First-principles data

According to HSE06 on r2SCAN geometries, an O atom (bonded to 2 In and 1 Ga; 2.54 Å from the defect) at interstitial H (charge -1; as H on metal; nearest metals In at 1.8 Å, In at 2.1 Å, Ga at 2.7 Å, In at 3.2 Å and Ga at 3.4 Å) in amorphous In-Ga oxide (In:Ga = 1:1) (remark: such values missed their lab check; a learned potential made the glass; usually not the lowest form at this charge; includes a lasting rearrangement of the glass) has a ¹⁷O quadrupole coupling constant (C_Q) of 4.98 MHz.
At the r2SCAN on an unrelaxed geometry taken from a crystal level, gaseous Co(C7H9N)2(hfac)2 (C7H9N has SMILES CCc1ccncc1) (from the crystal with space group P21/c, Z = 2 per primitive cell, ordered model of the disordered structure) shows a relative energy of the S = 1/2 state with respect to the S = 3/2 state of 43 kJ mol⁻¹ and a relative energy of the S = 5/2 state with respect to the S = 3/2 state of 219 kJ mol⁻¹.
According to harmonic transition-state theory on optB88-vdW//rev-vdW-DF2, Rh(C2H4)2* → Rh(C2H4)* + C2H4* on the (110) face of RhAl, Al/Rh-terminated, with 4.0 Al(CH3) nm⁻² preadsorbed (surface cell area 1.01 nm²) (remark: the same calculation in rev-vdW-DF2 missed its lab check on clean surfaces' barriers; the layer rearranges into a lower form than its reference) has a log10 of the backward rate constant in site⁻¹ s⁻¹ at 300 °C and unit coverages of 1.7.
At the HISS level, a Si dangling bond (backed by three C) with As in place of the Si near the interface of nitrided SiO2 on the polar faces of 4H-SiC (0.7 Å into 4H-SiC from interface 1, Si face (0001) of 4H-SiC against nitrided SiO2) (remark: one site in one model; the same calculation in HSE06 missed its lab check) shows a thermodynamic transition level ε(+1/0) relative to the 4H-SiC valence band maximum of 0.49 eV.